Computed values

GaAs/Al0.4375Ga0.5625As0.6875P0.3125 on a (001) GaAs substrate | HSE06 + SOC | electron barrier from the first layer into the second: 0.241 eV | hole barrier from the first layer into the second: 0.338 eV | calculated first layer's gap: 1.30 eV | calculated second layer's gap: 1.88 eV
CdSe0.5625S0.4375/Cd0.0625Mg0.9375Se0.9375Te0.0625 on a (001) Hg0.6875Zn0.3125Se substrate | HSE06 + SOC | electron barrier from the first layer into the second: 1.09 eV | hole barrier from the first layer into the second: 0.337 eV | calculated first layer's gap: 1.64 eV | calculated second layer's gap: 3.07 eV
AlAs/Ga0.5Al0.5As on a (001) AlAs substrate | HSE06 + SOC | electron barrier from the first layer into the second: 0.254 eV | hole barrier from the first layer into the second: -0.302 eV | calculated first layer's gap: 1.99 eV | calculated second layer's gap: 1.94 eV
GaP0.875As0.125/GaP0.6875As0.3125 on a (001) GaAs substrate | HSE06 + SOC | electron barrier from the first layer into the second: 0.0931 eV | hole barrier from the first layer into the second: -0.0515 eV | calculated first layer's gap: 1.61 eV | calculated second layer's gap: 1.66 eV
In0.0625Ga0.9375Sb/In0.25Ga0.75Sb on GaSb(001) | HSE06 + SOC | electron barrier from the first layer into the second: -0.0422 eV | hole barrier from the first layer into the second: -0.0575 eV | calculated first layer's gap: 0.499 eV | calculated second layer's gap: 0.400 eV
In0.6875Al0.0625Ga0.25As/In0.5Al0.0625Ga0.4375As on a (001) InP substrate | HSE06 + SOC | electron barrier from the first layer into the second: 0.0904 eV | hole barrier from the first layer into the second: 0.0717 eV | calculated first layer's gap: 0.578 eV | calculated second layer's gap: 0.740 eV
Al0.5Ga0.5As/In0.5625Al0.4375P on GaAs(001) | HSE06 + SOC | electron barrier from the first layer into the second: -0.166 eV | hole barrier from the first layer into the second: 0.413 eV | calculated first layer's gap: 1.96 eV | calculated second layer's gap: 2.20 eV
Al0.125Ga0.875As/AlP0.75Sb0.25 on GaAs(001) | HSE06 + SOC | electron barrier from the first layer into the second: -0.224 eV | hole barrier from the first layer into the second: 0.289 eV | calculated first layer's gap: 1.44 eV | calculated second layer's gap: 1.50 eV
InP0.3125As0.6875/Cd0.875Mg0.125S0.8125Se0.1875 on a (110) InP substrate | HSE06 + SOC (remark: this method failed a lab check: barrier for electrons) | electron barrier from the first layer into the second: 0.139 eV
Mg0.5Cd0.5Se/MgSe on a (001) InP substrate | HSE06 + SOC | electron barrier from the first layer into the second: 0.712 eV | hole barrier from the first layer into the second: 0.484 eV | calculated first layer's gap: 2.33 eV | calculated second layer's gap: 3.52 eV
In0.3125Ga0.6875As/GaAs0.9375P0.0625 on GaAs(001) | HSE06 + SOC | electron barrier from the first layer into the second: 0.321 eV | hole barrier from the first layer into the second: 0.155 eV | calculated first layer's gap: 0.878 eV | calculated second layer's gap: 1.35 eV
Cd0.75Zn0.25Se/Mg0.25Cd0.75Se on a (001) InP substrate | HSE06 + SOC | electron barrier from the first layer into the second: 0.133 eV | hole barrier from the first layer into the second: 0.168 eV | calculated first layer's gap: 1.51 eV | calculated second layer's gap: 1.81 eV
β-AlGaO3/β-Ga1.75Al0.25O3 on a (010) β-Ga2O3 substrate | a dielectric-dependent hybrid + SOC | electron barrier from the first layer into the second: -0.825 eV | calculated first layer's gap: 6.12 eV | calculated second layer's gap: 5.24 eV
In0.1875Ga0.8125As0.1875P0.8125/GaP0.1875As0.8125 on a (001) GaAs substrate | HSE06 + SOC | electron barrier from the first layer into the second: -0.175 eV | hole barrier from the first layer into the second: -0.232 eV | calculated first layer's gap: 1.87 eV | calculated second layer's gap: 1.46 eV
Ga0.75Al0.25N/Ga0.9375Al0.0625N on a (0001) GaN substrate | HSE06 + SOC | electron barrier from the first layer into the second: -0.209 eV | calculated first layer's gap: 3.68 eV | calculated second layer's gap: 3.35 eV
Ga0.3125Al0.6875Sb/Ga0.75Al0.25Sb on a (001) Al0.5625Ga0.4375Sb substrate | HSE06 + SOC | electron barrier from the first layer into the second: -0.318 eV | hole barrier from the first layer into the second: -0.210 eV | calculated first layer's gap: 1.37 eV | calculated second layer's gap: 0.838 eV
In0.25Ga0.75Sb/In0.0625Al0.9375Sb on In0.125Al0.875Sb(001) | HSE06 + SOC | electron barrier from the first layer into the second: 0.716 eV | hole barrier from the first layer into the second: 0.436 eV | calculated first layer's gap: 0.323 eV | calculated second layer's gap: 1.47 eV
In0.125Al0.0625Ga0.8125As/Al0.0625Ga0.9375As0.75Sb0.25 on a (001) GaAs substrate | HSE06 + SOC | electron barrier from the first layer into the second: 0.162 eV | hole barrier from the first layer into the second: -0.324 eV | calculated first layer's gap: 1.19 eV | calculated second layer's gap: 1.03 eV
Ba0.5Sr0.5TiO3/KNbO3 on Ba0.5Sr0.5TiO3(001) | a dielectric-dependent hybrid + SOC (remark: this method failed a lab check: barrier for electrons) | electron barrier from the first layer into the second: -0.529 eV
Ge/Sn0.125Ge0.875 on a (001) Ge0.90625Sn0.09375 substrate | HSE06 + SOC | electron barrier from the first layer into the second: -0.146 eV | hole barrier from the first layer into the second: -0.0787 eV | calculated first layer's gap: 0.506 eV | calculated second layer's gap: 0.282 eV
SrZrO3/BaZrO3 on a (001) SrZrO3 substrate | a dielectric-dependent hybrid + SOC (remark: this method failed a lab check: barrier for electrons) | electron barrier from the first layer into the second: -0.523 eV
ZnSe/Al0.9375Ga0.0625As on Ge(110) | HSE06 + SOC (remark: this method failed a lab check: barrier for electrons) | electron barrier from the first layer into the second: 0.185 eV
CdSe/Cd0.5Hg0.5Se on a (001) CdSe substrate | HSE06 + SOC | electron barrier from the first layer into the second: -0.585 eV | hole barrier from the first layer into the second: -0.290 eV | calculated first layer's gap: 1.39 eV | calculated second layer's gap: 0.513 eV
β-Al1.25In0.25Ga0.5O3/β-Ga2O3 on a (010) β-AlGaO3 substrate | a dielectric-dependent hybrid + SOC | electron barrier from the first layer into the second: -0.747 eV | calculated first layer's gap: 6.11 eV | calculated second layer's gap: 5.23 eV